Computed values

Within r2SCAN+SOC, Nb₂Pd₉Sb (P4/mmm) is found to have a density of states within about 0.4 eV of the Fermi energy of 0.635 states/eV per atom.
Within GGA-PBEsol, a neutral O interstitial (Oᵢ) in Sr₂TiGaO₆ (Fm-3m) (30-atom host supercell, chemical potentials taken from the elemental phases) is found to have a defect formation enthalpy ΔHf of 1.16 eV.
Sr₆Te₅Se (C2/m) was studied in BEEF-vdW, where its calculated band gap equals 1.93 eV.
Within HISS, a (0001) thin film of BaPb₃ (about 14 Å thick, with antimony in place of the outermost lead) is found to have a density of states within about 0.2 eV of the Fermi energy of 0.531 states/eV per atom.
Within GGA-PBEsol, neutral Fe on the Zr site (Fe(Zr)) (14-fold site) in Zr₆FeGa₂ (P-62m) (cell size N_atoms = 27) is found to have a density of states within about 0.4 eV of the Fermi energy of 1.038 states/eV per atom, a spin polarization P close to the Fermi level of -0.95 %, a total spin magnetic moment of the cell of 2.403 μ_B and a max. atomic spin moment ms of 2.381 μ_B.
Within r2SCAN+rVV10, a neutral N vacancy (next to 6 Y) in Y2Sc2GaN5 (R-3m) (30-atom cell, from the pure elements) is found to have a defect formation enthalpy ΔHf of 4.39 eV.
Within HISS, Ga₂GeTe (I-42d) is found to have a calculated direct band gap of 1.283 eV.
Within optB86b-vdW, Bi substituting for S (site 2 of 3) in MoVS3Se (Pmm2) (1 in 12) is found to have a density of states within about 0.4 eV of the Fermi energy of 0.544 states/eV per atom.